Simulation summary

Crystal	Symmetry	Case	Theory	Remark	Result
aqueous-phase scission of the scandium–oxygen bond in ScF$_{2}$(H$_{2}$O)-OSc(OH)$_{2}$(H$_{2}$O) (a molecular model for Sc$_{2}$O$_{3}$) by HF	-	3 additional explicit water molecules, 1 M etchant, pathway in which the metal first binds the incoming group	r2SCAN-D4/SMD//B3LYP-D4	this method missed its lab check; rough, as its top isn't a saddle; the metal has fewer neighbors than in many solids, so may react far more easily than its film; the metal may hold too few waters; ωB97M-V's barriers on metals are below measured ones; forms with a further bridge, which can be much lower, were left out	Gibbs energy of activation at 25 °C taken as the largest increase from the reactants or any preceding minimum 43.7 kJ mol⁻¹; log10(k$_{Eyring}$/s⁻¹) per bond at 25 °C with 1 mol/L etchant 5.1
α-cristobalite SiO$_{2}$(101) slab terminated with F at an areal density of 4.9 nm⁻²	-	etch step (*O)SiF3 + CF2(g) → SiF3-CF2-*O (CF2 inserting into the Si-O back bond; once the site has reacted with 2 HF), supercell cross-section 1.63 nm²	r2SCAN+rVV10	charges from the smooth valence density	transition-state Bader charge q of the reacting silicon atom 3.25 e; transition-state Bader charge q of the reacting oxygen atom -1.44 e; transition-state Bader charge q of the reacting carbon atom 1.18 e
pristine Mo(110)	-	bis(ethylbenzene)molybdenum adsorbed on a full inhibitor layer of (dimethylamino)trimethylsilane (bound by SiMe3(NMe2) → SiC5H14N* + ½ H2; 2.0 per nm²), simulation cell cross-section 1.54 nm²	transition-state theory on r2SCAN+rVV10	not checked against measurements; a structure isn't fully relaxed; with estimated vibrations	Arrhenius activation energy of molecular desorption at 250 °C 0.64 eV; lg(A/s⁻¹) for desorption of the undissociated molecule, T = 250 °C 18.4; log10 of the rate coefficient for molecular desorption in s⁻¹ at 150 °C 10.8; log10 of the rate coefficient for molecular desorption in s⁻¹ at 250 °C 12.3
one Bi atom on free-standing 1L 1H-MoS$_{2}$ with a 21.8°-misoriented 5-7 tilt boundary with Mo-Mo bonds	-	-	HSE06+rVV10 on r2SCAN+rVV10 geometries	the same calculation in r2SCAN+rVV10 missed its lab check	binding strength at the deepest site, measured from the isolated atom (positive if bound) 2.51 eV; saddle-point energy for passing through, measured from the free-atom limit 0.99 eV; energy at the most stable site relative to an adatom on the pristine sheet -2.14 eV; transition-state energy for passing through the sheet, relative to an adatom on the pristine sheet 1.35 eV
non-crystalline In–Ga–Zn oxide with [In]:[Ga]:[Zn] = 3:1:2	-	Ga atom (bonded to 4 O; 3.84 Å from the defect) at interstitial H (charge +1; as a hydroxyl; nearest metals Zn at 2.5 Å, In at 2.5 Å, Zn at 2.7 Å, In at 2.8 Å and Ga at 3.5 Å)	DFT-r2SCAN	not checked against measurements; a learned potential made the glass; includes a lasting rearrangement of the glass; without the cell's charged background, about 0.2 eV higher per unit of positive charge; with the core hole its sign may differ	initial-state Ga 1s core-level shift (CLS) from the mean Ga binding energy in the defect-free film 0.23 eV; Ga 1s binding energy shift in the initial-state approximation, relative to the same atom without the defect 0.18 eV
interstitial H in amorphous In-Ga-Zn oxide (In:Ga:Zn = 1:3:2)	-	charge -1, with H bonded to Zn at 1.66 Å, In at 1.97 Å, and 2.61 Å from the nearest O	DFT-r2SCAN	a learned potential made the glass; this method's wavenumbers just missed their lab check	frequency of the highest harmonic H mode 1571 cm^-1; Bader charge on H -0.47 e
Σ43 (761)[-111] symmetric tilt grain boundary in fcc Ir	-	-	RPBE	not checked against measurements; may depend on the cell's size	ideal work of separation 3.77 J/m^2
pyridine adsorbed on fluorinated monoclinic ZrO2(-111), with 18.0 F per nm²	-	adsorbed as the whole molecule, 0.75 per square nanometre	RPBE-D3//r2SCAN+rVV10	not checked against measurements; the surface is metastable, as it has a lower form; a bond of the surface opens	adsorption energy, negative when adsorption is favourable -1.04 eV
adsorbed NH$_{3}$ on Ru(10$\bar{1}$1)	-	-	detailed balance with unit sticking on r2SCAN+rVV10//rev-vdW-DF2	the same calculation in rev-vdW-DF2 missed its lab check on binding energies	log10 of the thermal desorption rate constant k$_{des}$ in s⁻¹ at 200 °C 2.0; log10 of the thermal desorption rate constant k$_{des}$ in s⁻¹ at 300 °C 4.2; log10 of the thermal desorption rate constant k$_{des}$ in s⁻¹ at 400 °C 5.7
charge-compensated Mn-doped tetragonal ZrO$_{2}$ (P42/nmc) with Mn on 6.25% of cation sites and vacancies on 3.12% of O sites	-	unstressed, disorder represented by a single Zr$_{30}$Mn$_{2}$O$_{62}$ quasirandom cell	DFT (LDA)	the same calculation in r2SCAN+rVV10 missed its lab check	energy difference from the polar Pca2_1 phase, E − E(Pca2_1) -26.2 meV per formula unit
amorphous In-Ga-O with In:Ga = 3:1	-	In atom (bonded to 6 O; 3.21 Å from the defect) at interstitial H (charge +1; as a hydroxyl; nearest metals In at 2.6 Å, In at 2.6 Å, Ga at 2.8 Å, In at 2.8 Å and In at 3.2 Å)	HSE06 on r2SCAN geometries	such values missed their lab check, which had only other elements; a learned potential made the glass; includes a lasting rearrangement of the glass; the sign means little, as η is near 1	¹¹⁵In quadrupolar coupling constant C_Q 155 MHz
non-crystalline In–Ga–Zn oxide with [In]:[Ga]:[Zn] = 2:1:3	-	O atom (neighbours Ga at 1.92 Å (which has 5 O), Zn at 1.98 Å (5 O), Zn at 1.98 Å (4 O), Ga at 2.14 Å (4 O); 2.7 Å from the defect) at an O vacancy (charge 0; the missing O was bonded to 1 In, 1 Ga and 2 Zn; nearest metals Ga at 1.7 Å, In at 1.9 Å, Zn at 2.0 Å, Zn at 2.6 Å and Ga at 2.8 Å)	r2SCAN ΔSCF	not checked against measurements; a learned potential made the glass; it may ionize in a larger cell	core-electron binding energy shift ΔCEBE of O 1s from the O mean in the defect-free film -0.15 eV
near-interfacial H_i defect in an a-Al$_{2}$O$_{3}$/a-In$_{3}$GaZn$_{2}$O$_{8}$ stack	-	amorphous In$_{3}$GaZn$_{2}$O$_{8}$ layer, 0.5 Å away from interface 1, bonded to 1 oxygen when the charge is +1, and to 1 indium and 1 zinc when it is -1	DFT-HSE06	one site in one model; one charge is only metastable; its depth differs with its charge; this method missed its lab check	+1/-1 CTL referenced to the VBM of amorphous Al$_{2}$O$_{3}$ 3.12 eV; trap level (+1/-1) below E$_{C}$ of a-Al$_{2}$O$_{3}$ 2.32 eV
α-Ga2O3	R-3c	vacancy on Ga's site, charge -3, no free-carrier scattering, averaged over directions	r2SCAN + T-matrix and Boltzmann transport	this method missed its lab check on dopants that give free carriers; the defect's scattering is probably a little low; the change in the bonds probably reaches beyond the atoms calculated; a lower structure may have been missed; this charge state may not be the stable one	defect density required to reduce the lattice thermal conductivity by 10% at room temperature 4.1e+19 per cm³; defect density required to reduce the lattice thermal conductivity by 50% at room temperature 6.6e+20 per cm³
one V atom on free-standing monolayer 1H-MoSe2 with one Se vacancy in the upper face	-	where it lands from above, in a periodic sheet of 80 atoms	r2SCAN+rVV10	-	top filled electronic level, measured from the vacuum level on the side where the atom sits -5.11 eV; lowest unoccupied molecular orbital (LUMO) energy with respect to the vacuum on the atom's side of the sheet -4.09 eV
an isolated pair of neutral Zn and Ge atoms	-	lowest electronic state found, relative to the separate atoms	scalar-relativistic PBE0	not checked against measurements	interatomic potential at 0.6 Å 835.4 eV; interatomic potential at 0.7 Å 483.7 eV; interatomic potential at 0.8 Å 290.9 eV; interatomic potential at 0.9 Å 171.5 eV; interatomic potential at 1 Å 102.2 eV; interatomic potential at 1.1 Å 62.86 eV
W2C	P-31m	interstitial Ag	PBEsol on r2SCAN geometries	not checked against measurements	heat of solution of Ag from bulk silver 5.95 eV
gas-phase dissociative ionization e⁻ + Cu(OMe)2 → Cu(OMe)⁺ + OCH3 + 2 e⁻	-	-	ωB97M-V//ωB97X-D3(BJ)	not checked against measurements	thermodynamic threshold (T = 0 K) 10.74 eV
dissociative electron ionisation of an isolated CO$_{2}$ molecule into CO⁺, atomic oxygen and 2 outgoing electrons	-	-	PBE0-D3(BJ)//ωB97X-D3(BJ)	not checked against measurements	thermodynamic threshold (T = 0 K) 19.69 eV
P42/nmc tetragonal HfO$_{2}$ containing 3.12% yttrium and 3.12% tantalum on the metal sites	-	unstressed, disorder represented by a single Hf$_{30}$YTaO$_{64}$ quasirandom cell	DFT (LDA)	the same calculation in r2SCAN+rVV10 missed its lab check	energy difference from the polar Pca2_1 phase, E − E(Pca2_1) 60.8 meV per formula unit
Ni(111) with adsorbed BCl$_{3}$ and no other surface species or termination layer	-	adsorbed as the whole molecule, 1.20 per square nanometre	r2SCAN+rVV10	this method missed its lab check; at best metastable, as a reacted form is lower in r2SCAN+rVV10	adsorption energy, negative when adsorption is favourable -1.49 eV
RhHfGe	P$\bar{6}$2m, No. 189	structure optimized with r2SCAN	PBEsol + Boltzmann transport with a constant mean free path	the same calculation in r2SCAN missed its lab check	ordinary low-field Hall coefficient R$_{H}$ for B ∥ a at 295 K (negative for electrons) 1.91 ×10⁻¹⁰ m³/C; R$_{H}$ (ordinary, B → 0, B ∥ c, T = 295 K, negative if electron-like) 3.14 ×10⁻¹⁰ m³/C; ordinary Hall coefficient R$_{0}$ in the weak-field limit at 295 K, averaged over directions (negative for electron-like carriers) 2.32 ×10⁻¹⁰ m³/C
InGaZnO4	P2/m	interstitial F next to interstitial H, with its cations ordered, net spin 1 μB at charge +1 and 0 μB at charge 0	DD-r2SCAN	the same atoms are lower as another defect; such barriers missed their lab check, and real ones can be far lower	electron capture barrier E$_{b}$ (classical, CCD, initial charge state q = +1) 0.32 eV; Marcus barrier for conduction-band electron capture by the +1 charge state 0.48 eV; classical hole-capture energy barrier from the crossing of the configuration-coordinate curves, initial charge 0 0.00 eV; Marcus-theory energy barrier to hole capture, initial charge 0 0.01 eV
Ga dangling bond (backed by three N) with added H near the interface of SiO2 on the polar faces of GaN	-	0.7 Å into the GaN from its (0001) gallium-face interface with SiO$_{2}$ (interface 1)	DFT-r2SCAN	one site in one model; a lower structure may be missing; not checked against measurements	binding energy (positive if bound) relative to interstitial H 4.8 Å into the GaN (Fermi level at the VBM of GaN) -1.36 eV; binding energy (positive if bound) relative to interstitial H 4.8 Å into the GaN (Fermi level at mid-gap of GaN) 1.00 eV; binding energy (positive if bound) relative to interstitial H 4.8 Å into the GaN (Fermi level at the CBM of GaN) 3.03 eV
aqueous reaction with reactants H$_{2}$O$_{2}$ and SiF(OH)$_{2}$(SiH$_{3}$) and products H$_{2}$O and SiF(OH)$_{2}$(OSiH$_{3}$)	-	non-ionized species at 1 mol·L⁻¹ in pure water, solvent not modeled explicitly	LC-ωPBE-D3(BJ)/SMD//B3LYP-D4	checked against only a few measurements	reaction free energy at 25 °C -532.6 kJ mol⁻¹
wurtzite ZnO co-doped with Li (8.33% of cation sites) and In (8.33% of cation sites)	-	0 GPa, one Zn$_{40}$Li$_{4}$In$_{4}$O$_{48}$ quasirandom supercell, spatially uniform +P to −P switching through P6_3/mmc	r2SCAN+rVV10	not checked against measurements	barrier height for polarization switching 64.2 meV per formula unit; energy offset of the reversed-polarization state from the starting state, without dopant migration 0.0 meV per formula unit; spontaneous polarisation along c, taken as half the switched charge 79.0 μC/cm2
polar orthorhombic (Pca21) HfO2 with Ca on 6.25% of the cation sites and Mo on 6.25% of the cation sites	-	stress-free, one quasi-random Hf28Ca2Mo2O64 cell, single domain, axis 1 the long one and 3 along the polarization as counted from fluorite	r2SCAN+rVV10	not checked against measurements	33 component of the piezoelectric stress tensor e -1.57 C/m2; 31 component of the piezoelectric stress tensor e -2.17 C/m2; 32 component of the piezoelectric stress tensor e -1.67 C/m2; 15 component of the piezoelectric stress tensor e -0.28 C/m2; 24 component of the piezoelectric stress tensor e 0.72 C/m2
Cu	Fm-3m	free-standing 0.76 nm thick (110) film, 6 atomic layers, with 5.5 N atoms/nm² adsorbed in an ordered layer on the top face, 300 K, current along [1-10]	RPBE on rescaled r2SCAN geometries	not checked against measurements	ballistic conductance normalised to width 4.05 G₀/nm; G$_{ballistic}$/A 0.402 ×10¹⁵ S/m²; per-area ballistic conductance ratio (G/A)/(G/A)_bulk 0.360; CRTA conductivity divided by the bulk value at identical τ 0.194; ballistic conductance normalized to the clean-film value in the same crystallographic direction 0.325
TaSi2	P6222	Ag migration by the interstitial mechanism	RPBE on r2SCAN geometries	not checked against measurements	migration barrier in all three dimensions 0.70 eV; highest saddle-point energy along the Ag diffusion path relative to bulk Ag 6.13 eV
diamond cubic Si	Fd$\bar{3}$m, No. 227	substitutional In, charge state 0, total spin 1/2, point group approx. Cs	DD-PBE0 on HSE06 geometries	the cell is far too small for this state	total net spin on indium atoms 0.06 electrons; total net spin on silicon atoms 0.94 electrons
wurtzite GaN	P63mc	interstitial O, in the lowest form on its migration path	DFT-HSE06	a rival form or path lies close; not checked against measurements	lowest principal elastic dipole moment at charge 0 (positive sign: defect expands the lattice) 7.0 eV; middle principal value of the elastic dipole tensor P$_{ij}$ at q = 0 (positive = expands the crystal) 12.5 eV; largest principal value of the elastic dipole tensor in charge state 0 (positive for lattice expansion) 19.2 eV
OsLa$_{3}$	Pnma, No. 62	r2SCAN-relaxed structure, c < a < b	HSE06 + Boltzmann transport with a constant mean free path	the same calculation in r2SCAN missed its lab check	apparent carrier concentration from the magnitude of the mean Hall coefficient at 295 K 2.34 ×10²² cm⁻³; μ$_{H}$/λ at 295 K (mean free path λ in nm) 0.785 cm²/(V s)